DFT results

Calculations on Cu₃InO₂ (#51) with r2SCAN meta-GGA yield a calculated Eg of 0.00 eV.

Calculations on Si2N2O (Cmc21) (-1% biaxial strain in the (001) plane) with DFT-LDA yield a maximum distance from N to its first-shell neighbors of 1.717 Å and an out-of-plane strain ε⊥ for the (001) orientation of 0.209 %.

Calculations on Rh₂Sr₃O₇ (#139) with DFT (PBEsol) yield a theoretical density of 6.256 g/cm3, a mean nearest-neighbour distance of 2.106 Å, an a of 3.885 Å, a c-axis length of 20.42 Å and a mean bond length between the Rh site and its 6 nearest neighbours of 1.966 Å.

Calculations on TaTi (#65) with SevenNet-0 (machine-learned potential) yield a wavenumber of the lowest-lying optical phonon at the Brillouin zone centre (negative if imaginary) of 56.97 1/cm.

Calculations on SnGe₃Se₄ (#8) with PET-OMat-S (machine-learned potential) (remark: doubtful: it includes the strain energy of another functional's geometry) yield a heat of formation of -0.27 eV atom⁻¹.

Calculations on AlNaO₂ (#227) with r2SCAN meta-GGA yield a V/N of 15.6 Å³/atom.

With TPSS, we obtain for Ti₂MnO₄ (#227) a net spin moment of 0.47 μB/atom.

Calculations on a sheet of InTe with HSE06 hybrid DFT yield a CBM depth below vacuum of 3.78 eV.

Calculations on orthorhombic VCrO₄ (#63) with DFT (PBEsol) (remark: not the ground state) yield a heat of formation of -2.24 eV atom⁻¹.

Calculations on Hf3CN2 (P-3m1) (+1% uniaxial strain along [0001]) with DFT-LDA yield a mean lateral strain ε_lat of -0.264 %.

With DFT (PBE), we obtain for NbTaY₂O₈ (#5) (-2.4% (010) biaxial strain) a directionally averaged hole effective mass (harmonic mean) of 1.856 m₀.

With DFT-LDA, we obtain for TiMg₂SiO₆ (#148) (ordered, space group R3̄, 100% unlike pairs) a me* of 1.94 m₀.